Calculated properties

According to revPBE, SnFe6As [P-6m2] has a magnetic moment per atom of 1.81 Bohr magnetons per atom.